{"compound": "TiMoGa6", "space_group": "P4/mmm", "method": "r2SCAN", "shortest Ga–Ga bond length [Å]": 2.65, "minimum Mo–Ga interatomic distance [Å]": 2.65, "minimum Ti–Ga interatomic distance [Å]": 2.65}
{"compound": "CaZn2Ga6", "space_group": "P4/mmm", "method": "r2SCAN", "shortest Zn–Zn bond length [Å]": 2.44, "minimum Zn–Ga interatomic distance [Å]": 2.59, "shortest Ga–Ga bond length [Å]": 2.92, "minimum Ca–Zn interatomic distance [Å]": 3.16}
{"compound": "BaPu2F8", "space_group": "P-1", "method": "r²SCAN+U", "minimum Pu–F interatomic distance [Å]": 2.31, "minimum Ba–F interatomic distance [Å]": 2.61}
{"compound": "C20H22CuN4O8", "space_group": "P-1", "method": "r²SCAN+rVV10", "minimum H–O interatomic distance [Å]": 0.97, "minimum N–H interatomic distance [Å]": 1.02, "minimum H–C interatomic distance [Å]": 1.07, "minimum C–O interatomic distance [Å]": 1.26, "minimum N–C interatomic distance [Å]": 1.32, "shortest C–C bond length [Å]": 1.38}
{"compound": "Zr3AsP2", "space_group": "P6_3/mmc", "method": "r2SCAN", "minimum Zr–P interatomic distance [Å]": 2.61, "minimum Zr–As interatomic distance [Å]": 2.78}
{"compound": "Rb3ThPu2Te6", "space_group": "C2/m", "method": "r²SCAN+rVV10", "minimum Th–Te interatomic distance [Å]": 3.15, "minimum Pu–Te interatomic distance [Å]": 3.21, "minimum Rb–Te interatomic distance [Å]": 3.62}
{"compound": "La2Rh12Sb7", "space_group": "P-3", "method": "r2SCAN", "minimum Rh–Sb interatomic distance [Å]": 2.57, "minimum La–Sb interatomic distance [Å]": 3.31}
{"compound": "ScPd8Bi2", "space_group": "C2/m", "method": "r2SCAN", "minimum Pd–Bi interatomic distance [Å]": 2.72, "shortest Pd–Pd bond length [Å]": 2.74, "minimum Sc–Pd interatomic distance [Å]": 2.78}
{"compound": "Ti2TaW", "space_group": "Imma", "method": "r2SCAN", "minimum Ta–W interatomic distance [Å]": 2.74, "minimum Ti–W interatomic distance [Å]": 2.77, "minimum Ti–Ta interatomic distance [Å]": 2.79}
{"compound": "Ca2RhBi2", "space_group": "C2/m", "method": "r²SCAN+rVV10", "minimum Rh–Bi interatomic distance [Å]": 2.68, "minimum Ca–Rh interatomic distance [Å]": 3.21, "minimum Ca–Bi interatomic distance [Å]": 3.24}
{"compound": "SrTa2V2O11", "space_group": "Cm", "method": "r2SCAN", "minimum V–O interatomic distance [Å]": 1.63, "minimum Ta–O interatomic distance [Å]": 1.90, "minimum Sr–O interatomic distance [Å]": 2.58}
{"compound": "AuSb3Se3", "space_group": "P2_1/m", "method": "r²SCAN+rVV10", "minimum Sb–Se interatomic distance [Å]": 2.61, "minimum Au–Sb interatomic distance [Å]": 2.77}
{"compound": "Nd2AuP3", "space_group": "Pnma", "method": "r2SCAN", "shortest P–P bond length [Å]": 2.19, "minimum Au–P interatomic distance [Å]": 2.45, "minimum Nd–P interatomic distance [Å]": 2.92}
{"compound": "TaV4Sb4", "space_group": "I4/m", "method": "r2SCAN", "minimum V–Sb interatomic distance [Å]": 2.71, "minimum Ta–V interatomic distance [Å]": 2.82}
{"compound": "Nb5Se8", "space_group": "P6_3/mmc", "method": "r2SCAN", "minimum Nb–Se interatomic distance [Å]": 2.58}
{"compound": "Na2ErPuO6", "space_group": "R-3", "method": "r2SCAN", "minimum Pu–O interatomic distance [Å]": 2.00, "minimum Er–O interatomic distance [Å]": 2.22, "minimum Na–O interatomic distance [Å]": 2.35}